First-principles data

O vacancy with 2 added F atoms near the amorphous HfO<sub>2</sub>/amorphous Al<sub>2</sub>O<sub>3</sub> interface, 0.1 Å into the amorphous Al2O3 from interface 1
functional: r2SCAN
remark: one site in one model; includes a wider rearrangement of the stack; its depth differs with its charge; not checked against measurements
E<sub>bind</sub> (>0 if bound) with respect to 2 separate F_i at 5.2 Å inside a-HfO<sub>2</sub>, E<sub>F</sub> at the a-HfO<sub>2</sub> conduction-band minimum: -0.48 eV